Calculated properties

According to DFT-r2SCAN, Ta2WMo(110) surface (space group #99) (6.8 Å slab) has a mean nearest-neighbour distance of 2.722 Å, a film thickness t from the outermost nuclear positions of 4.563 Å and a minimum nearest-neighbour distance of 2.665 Å.
According to PBE0@PBE, Ga3AlAs4(11-20) surface (space group #156) (10.0 Å slab) has a VBM depth below vacuum of 5.91 eV.